Calculated properties

Q: What does r²SCAN give for a Zn atom (bonded to 4 O; 3.16 Å from the defect) at an O vacancy with one H 2.2 Å away (charge -1; as H on metal; the missing O was bonded to 1 Ga and 2 Zn; the metals nearest to the vacant site are In at 1.6 Å, In at 1.8 Å, Ga at 2.5 Å, Zn at 2.6 Å and Zn at 3.2 Å) in amorphous In-Ga-Zn oxide (In:Ga:Zn = 2:1:3) (remark: not checked against measurements; a learned potential made the glass; the structure isn't a minimum in HSE06; metals trap two of the electrons, and in HSE06 such forms are almost never as stable as charge +1; includes a lasting rearrangement of the glass; without the cell's charged background, about 0.2 eV higher per unit of positive charge; with the core hole its sign may differ)?
A: The initial-state Zn 1s core-level binding energy shift relative to the Zn average in the defect-free film is -0.16 eV and the initial-state Zn 1s core-level binding energy shift relative to the same atom in the defect-free structure is 0.01 eV.

Task: estimate the r²SCAN result for a Zn atom (bonded to 4 O; 3.59 Å from the defect) at an O vacancy (charge 0; the missing O was bonded to 2 In and 2 Zn; nearest metals In at 1.7 Å, Zn at 1.7 Å, In at 2.4 Å, Zn at 2.7 Å and Zn at 3.1 Å) in amorphous In-Ga-Zn-O (In:Ga:Zn = 5:1:6) (remark: not checked against measurements; a learned potential made the glass; with the core hole its sign may differ).
Answer: initial-state Zn 1s core-level binding energy shift relative to the Zn average in the defect-free film -0.35 eV and initial-state Zn 1s core-level binding energy shift relative to the same atom in the defect-free structure 0.13 eV

Task: estimate the r²SCAN result for a Zn atom (bonded to 4 O; 3.55 Å from the defect) at two interstitial H from a split H2 (charge 0; as one H on metal and a hydroxyl; the metals nearest to either H are Zn at 1.6 Å, Zn at 2.4 Å, Zn at 2.4 Å, Zn at 2.5 Å and In at 2.6 Å) in amorphous ternary oxide containing indium and zinc in a mole ratio of 1 to 2 (remark: not checked against measurements; a learned potential made the glass; with the core hole its sign may differ).
Answer: initial-state Zn 1s core-level binding energy shift relative to the Zn average in the defect-free film 0.01 eV and initial-state Zn 1s core-level binding energy shift relative to the same atom in the defect-free structure -0.07 eV

Task: estimate the r²SCAN result for a Zn atom (bonded to 4 O; 2.98 Å from the defect) at interstitial H (charge -1; as a hydroxyl; nearest metals Zn at 2.4 Å, Zn at 2.5 Å, Ga at 2.6 Å, Zn at 2.7 Å and Ga at 2.9 Å) in amorphous ternary oxide containing gallium and zinc in a mole ratio of 1 to 1 (remark: not checked against measurements; a learned potential made the glass; metals trap two of the electrons; without the cell's charged background, about 0.2 eV higher per unit of positive charge; with the core hole its sign may differ).
Answer: initial-state Zn 1s core-level binding energy shift relative to the Zn average in the defect-free film 0.07 eV and initial-state Zn 1s core-level binding energy shift relative to the same atom in the defect-free structure -0.01 eV

Task: estimate the r²SCAN result for a Zn atom (bonded to 4 O; 3.83 Å from the defect) at an O vacancy holding two H (charge 0; as two H on metals; the missing O was bonded to 1 Ga and 3 Zn; nearest metals Zn at 1.7 Å, Zn at 2.0 Å, Ga at 2.3 Å, Zn at 2.9 Å and Ga at 3.2 Å) in amorphous In-Ga-Zn oxide (In:Ga:Zn = 1:3:2) (remark: not checked against measurements; a learned potential made the glass; with the core hole its sign may differ).
Answer: initial-state Zn 1s core-level binding energy shift relative to the Zn average in the defect-free film 0.12 eV and initial-state Zn 1s core-level binding energy shift relative to the same atom in the defect-free structure -0.06 eV

Task: estimate the r²SCAN result for a Zn atom (bonded to 4 O; 3.95 Å from the defect) at interstitial H (charge -1; as H on metal; nearest metals Ga at 1.6 Å, Zn at 2.1 Å, Ga at 2.3 Å, Ga at 2.9 Å and Ga at 3.1 Å) in amorphous ternary oxide containing gallium and zinc in a mole ratio of 2 to 1 (remark: not checked against measurements; a learned potential made the glass; usually not the lowest form at this charge; includes a lasting rearrangement of the glass; without the cell's charged background, about 0.2 eV higher per unit of positive charge; with the core hole its sign may differ).
Answer: initial-state Zn 1s core-level binding energy shift relative to the Zn average in the defect-free film 0.26 eV and initial-state Zn 1s core-level binding energy shift relative to the same atom in the defect-free structure 0.31 eV

Task: estimate the r²SCAN result for a Zn atom (bonded to 4 O and 1 H; to 4 O without the defect; 2.22 Å from the defect) at interstitial H (charge -1; as H on metal; nearest metals Zn at 1.8 Å, Ga at 1.8 Å, Zn at 2.2 Å, Zn at 2.5 Å and Zn at 2.7 Å) in amorphous In-Ga-Zn-O (In:Ga:Zn = 1:1:4) (remark: not checked against measurements; a learned potential made the glass; usually not the lowest form at this charge; without the cell's charged background, about 0.2 eV higher per unit of positive charge; with the core hole its sign may differ).
Answer: initial-state Zn 1s core-level binding energy shift relative to the Zn average in the defect-free film -0.01 eV and initial-state Zn 1s core-level binding energy shift relative to the same atom in the defect-free structure 0.14 eV

Q: What does r²SCAN give for a Zn atom (bonded to 4 O; 3.79 Å from the defect) at an O vacancy with one H 3.7 Å away (charge -1; as H on metal; the missing O was bonded to 1 In and 2 Zn; the metals nearest to the vacant site are In at 1.7 Å, Zn at 1.8 Å, Zn at 1.9 Å, Zn at 2.5 Å and Zn at 3.2 Å) in a-InGaZnO4 at a low density of 5.24 g/cm³ (remark: not checked against measurements; a learned potential made the glass; metals trap two of the electrons, and in HSE06 such forms are almost never as stable as charge +1; without the cell's charged background, about 0.2 eV higher per unit of positive charge; with the core hole its sign may differ)?
A: The initial-state Zn 1s core-level binding energy shift relative to the Zn average in the defect-free film is -0.21 eV and the initial-state Zn 1s core-level binding energy shift relative to the same atom in the defect-free structure is 0.02 eV.

Task: estimate the r²SCAN result for a Zn atom (bonded to 3 O; to 4 O without the defect; 2.65 Å from the defect) at an O vacancy (charge +2; the missing O was bonded to 1 In, 1 Ga and 2 Zn; nearest metals Ga at 2.5 Å, In at 2.6 Å, Zn at 2.6 Å, Zn at 3.4 Å and Ga at 3.5 Å) in amorphous In-Ga-Zn-O (In:Ga:Zn = 1:2:1) (remark: not checked against measurements; a learned potential made the glass; without the cell's charged background, about 0.2 eV higher per unit of positive charge; with the core hole its sign may differ).
Answer: initial-state Zn 1s core-level binding energy shift relative to the Zn average in the defect-free film 1.20 eV and initial-state Zn 1s core-level binding energy shift relative to the same atom in the defect-free structure 1.07 eV

Task: estimate the r²SCAN result for a Zn atom (with a share of the trapped electrons; neighbours O at 1.91, 1.96 and 2.48 Å; nearest metal Ga at 2.51 Å; 1.54 Å from the defect) at an O vacancy holding one H (charge -1; as H on metal; the missing O was bonded to 1 In, 1 Ga and 2 Zn; nearest metals Zn at 1.5 Å, Ga at 1.7 Å, Zn at 2.0 Å, In at 2.6 Å and Ga at 3.5 Å) in amorphous In-Ga-Zn-O (In:Ga:Zn = 1:3:6) (remark: not checked against measurements; a learned potential made the glass; metals trap two of the electrons, and in HSE06 such forms are almost never as stable as charge +1; without the cell's charged background, about 0.2 eV higher per unit of positive charge; with the core hole its sign may differ).
Answer: initial-state Zn 1s core-level binding energy shift relative to the Zn average in the defect-free film 0.99 eV and initial-state Zn 1s core-level binding energy shift relative to the same atom in the defect-free structure 0.77 eV

Q: What does r²SCAN give for a Zn atom (bonded to 4 O; 3.75 Å from the defect) at an O vacancy (charge +2; the missing O was bonded to 4 Zn; nearest metals Zn at 2.2 Å, Zn at 2.2 Å, Zn at 2.3 Å, Zn at 2.6 Å and In at 2.9 Å) in amorphous ternary oxide containing indium and zinc in a mole ratio of 1 to 5 (remark: not checked against measurements; a learned potential made the glass; without the cell's charged background, about 0.2 eV higher per unit of positive charge; with the core hole its sign may differ)?
A: The initial-state Zn 1s core-level binding energy shift relative to the Zn average in the defect-free film is -0.13 eV and the initial-state Zn 1s core-level binding energy shift relative to the same atom in the defect-free structure is 0.03 eV.

Q: What does r²SCAN give for a Zn atom (bonded to 3 O; to 4 O without the defect; 2.59 Å from the defect) at an O vacancy holding one H (charge +1; as H on metal; the missing O was bonded to 1 Ga and 3 Zn; nearest metals Ga at 1.7 Å, Zn at 2.2 Å, Zn at 2.3 Å, Zn at 2.6 Å and Zn at 3.4 Å) in amorphous ternary oxide containing gallium and zinc in a mole ratio of 1 to 2 (remark: not checked against measurements; a learned potential made the glass; without the cell's charged background, about 0.2 eV higher per unit of positive charge; with the core hole its sign may differ)?
A: The initial-state Zn 1s core-level binding energy shift relative to the Zn average in the defect-free film is 0.90 eV and the initial-state Zn 1s core-level binding energy shift relative to the same atom in the defect-free structure is 0.93 eV.